- Fr₂PaBr₆ (francium protactinium bromide) in No. 225: r²SCAN+rVV10 electron effective mass 8.20 electron masses
- C₁₆H₂₈Cl₆MnN₄ in No. 2: HSE06 computed band gap 4.3 eV
- CdScInCl₆ (cadmium scandium indium chloride) in No. 149: r²SCAN+rVV10 shifted to the HSE06 gap onset of direct absorption at 1 per μm 3.61 eV, computed onset above band gap 0.22 eV, onset of direct absorption at 10 per μm 3.74 eV, direct absorption at 589 nm 0.00 per μm, efficiency of an ideal solar cell 0.5 μm thick by direct absorption 0.9 %
- V₆AuSi (vanadium gold silicide) in No. 200: r2SCAN magnetic moment 0.4 μB per atom
- Sr-Au-In compound SrAuIn₃ in No. 107: r2SCAN interband ε2 (0.5 eV) 21, interband ε2 (0.75 eV) 20, interband ε2 (1 eV) 20, interband ε2 (1.25 eV) 20, interband ε2 (1.5 eV) 27, interband ε2 (2 eV) 18
- Nb-Pd-Au compound NbPd₁₄Au in No. 123: r2SCAN mean Bader basin volume (Nb) 12.4 Å³, mean Bader basin volume (Pd) 15.3 Å³, mean Bader basin volume (Au) 16.8 Å³
- K3PaF7 in Cm: r2SCAN electrons per atom (filled shells, K 3p) 6.0, band centre from the valence band top (filled shells, K 3p) -14.61 eV, electrons per atom (filled shells, Pa 6d) 1.1, band centre from the valence band top (filled shells, Pa 6d) -7.21 eV, electrons per atom (filled shells, Pa 5f) 1.7, band centre from the valence band top (filled shells, Pa 5f) -2.62 eV
- VCoRh in Cm: r2SCAN magnetisation 0.19 T, spin polarisation at Fermi level -38 %